Calculated properties

Task: estimate the r2SCAN+rVV10 result for rhombohedral Cs3 I4 In1 in R3m.
Answer: formation energy per atom -1.46 eV per atom

Q: What does r2SCAN+rVV10 give for LiCN in Pnma?
A: The formation energy per atom is -0.32 eV per atom.
In experiments on it, the formation enthalpy is -121 kJ/mol, or -0.418 eV/atom.